DFT results

At the r2SCAN level, WIr₂ in Pnma shows a principal component of the electric field gradient at the tungsten site of 5.65 ×10²¹ V/m² and an asymmetry parameter of the electric field gradient at W of 0.77.

According to r2SCAN, NbFePd₁₄ in P4/mmm has a first-neighbor distance r(Fe–Pd) of 2.71 Å, a shortest Pd–Pd bond length of 2.71 Å and a first-neighbor distance r(Nb–Pd) of 2.72 Å.

At the r2SCAN level, MgAg4Au2 in P1 shows a silver 4d density of states at the Fermi energy per eV per silver atom of 0.039 and a gold 5d density of states at the Fermi energy per eV per gold atom of 0.074.

At the r2SCAN level, Ca₂Ir₃PdSi₄ in P4̄m2 shows a first-neighbor distance r(Ir–Si) of 2.39 Å, a first-neighbor distance r(Pd–Si) of 2.44 Å and a first-neighbor distance r(Ca–Ir) of 3.13 Å.